Computed values

1. aluminum monoselenide [P6̄m2, No. 187]: r2SCAN+rVV10 distance to the next valence band 0.90 eV
2. Li₁₀SSe₄ [R3̄m, No. 166]: r2SCAN nearest neighbours (Li–S) 2.46 Å, nearest neighbours (Li–Se) 2.57 Å
3. AgPuCl6 [R-3]: r2SCAN+rVV10 energy above hull 51 meV/atom, cohesive energy 3.35 eV/atom, density 4.50 g/cm³, formation energy with spin-orbit coupling -1.541 eV/atom
4. Cl₆LiRb₂Sc [Fm3̄m, No. 225]: r2SCAN+rVV10 mean Bader basin volume (Rb) 27.2 Å³, mean Bader basin volume (Li) 3.6 Å³, mean Bader basin volume (Sc) 9.4 Å³, mean Bader basin volume (Cl) 30.5 Å³
5. Ge₂Ir₂U [P4/nmm, No. 129]: r2SCAN mean Bader charge (U) 1.72 e, mean Bader charge (Ir) -1.16 e, mean Bader charge (Ge) 0.30 e
6. C₁₈H₁₅AgN₄O₄ [P1̄, No. 2]: r2SCAN+rVV10 elastic constant (C11) 39.5 GPa, elastic constant (C12) 18.9 GPa, elastic constant (C13) 11.1 GPa, elastic constant (C22) 19.3 GPa, elastic constant (C23) 8.5 GPa, elastic constant (C33) 24.4 GPa
7. Pd4PtSn [Cmmm]: r2SCAN energy of formation -0.32 eV/atom
8. C6H6NO5P [Fdd2]: r2SCAN+rVV10 hole mass (along c) 27 m_e, hole mass (along b) 28 m_e, hole mass (along a) 29 m_e
9. HfPt₂Sc [Cmcm, No. 63]: r2SCAN states at the Fermi level per eV per atom of its element (Sc 3d) 0.48, states at the Fermi level per eV per atom of its element (Hf 5d) 0.63, states at the Fermi level per eV per atom of its element (Pt 5d) 0.15
10. CaGePd₂ [Pnma, No. 62]: r2SCAN states at the Fermi level 0.37 per eV per atom
11. Rh₅SiSn [P4/mmm, No. 123]: r2SCAN energy of formation -0.40 eV/atom
12. Al₂CuFeRh₄ [P4/mmm, No. 123]: r2SCAN colour CIELAB (L*) 80, colour CIELAB (a*) 0.00, colour CIELAB (b*) 2, colour CIELAB (C*) 2
13. AgGe₄Ir₃La₂ [P4̄m2, No. 115]: r2SCAN field gradient Vzz (La) 5.15 ×10²¹ V/m², field gradient's asymmetry (La) 0.88, quadrupole coupling size (La) 25.6 MHz, highest NQR line (La) 5.03 MHz, field gradient Vzz (Ag) 7.21 ×10²¹ V/m², field gradient's asymmetry (Ag) 0.00
14. Bi₂La₇N₂Sb [I4/mmm, No. 139]: r2SCAN+rVV10 calculated band gap with spin-orbit coupling 0.00 eV
15. La2Pd3As [Fmmm]: r2SCAN states at the Fermi level 0.32 per eV per atom
16. CdIn₂IrRb [P4/mmm, No. 123]: r2SCAN electrons per atom (filled shells, In 5s) 1.4, band centre from the Fermi level (filled shells, In 5s) -5.75 eV, electrons per atom (filled shells, In 5p) 2.1, band centre from the Fermi level (filled shells, In 5p) -2.80 eV